First-principles data

| Compound | Space group | System | Functional | Remark | Result |
|---|---|---|---|---|---|
| wurtzite CdO | P63mc | (11-20) surface, 3.6 Å film | DFT-r2SCAN | - | electron affinity (EA) 4.63 eV |
| Ni3AgAl4 | P4/mmm | Co on the Ni site (site 1 of 2), 1 in 12 | DFT-r2SCAN | - | substitution energy 0.43 eV |
| CuAl8 | I4/mmm | (110) surface, 11.9 Å film | HISS | - | electronic density of states near the Fermi level (within about 0.2 eV) 0.301 states/eV per atom |
| Hf2Zr2Al3 | Cmmm | neutral Al-site vacancy, 28-atom cell | DFT-PBEsol | - | electronic density of states near the Fermi level (within about 0.4 eV) 0.656 states/eV per atom |
| InGa2Te3 | Cm | atomically thin sheet, 1 layer | r²SCAN+rVV10 | - | direction-averaged hole mass mh (harmonic mean) 0.345 m₀ |
| Ga3AlNP3 | R3m | neutral Ga-site vacancy (next to 1 Ga and 3 N), 32-atom cell, from the pure elements | optPBE-vdW | doubtful: it includes the strain energy of another functional's geometry | formation energy E_f 1.92 eV |
| stannite Cu2CdSnS4 | I-42m | Pd substituting for Sn, 1 in 4 | PET-MAD-S 1.6 (machine-learned potential) | - | substitution energy 1.73 eV |
| Ni10PbSiAs2 | I4/mmm | - | HSEsol | doubtful: the cell and its end members may not have kept one structure | energy relative to the composition-weighted average of Ni5PbAs and Ni5SiAs in their P4/mmm forms 25.74 meV atom⁻¹ |
| SrNb5O8 | P4/m | Zr on the Nb site (4-fold site), 1 in 10 | DFT-PBEsol | doubtful: the average over energy may be far from the value at the Fermi level itself, and can even change the other way | electronic density of states near the Fermi level (within about 0.4 eV) 0.225 states/eV per atom |
| VCoSi | Pnma | (001) surface, 13.5 Å film | BLYP | - | workfunction 3.66 eV |
| Cs3Ag3As2 | R-3m | - | PET-MAD-S 1.6+D3(BJ) (machine-learned potential) | - | volume 32.2 Å^3/atom |
| Ta2TiPt2Se10 | P1 | neutral native Se interstitial, 30-atom cell, from the pure elements | MACE-MPA-0 (machine-learned potential) | doubtful: it includes the strain energy of another functional's geometry | formation energy E_f 2.08 eV |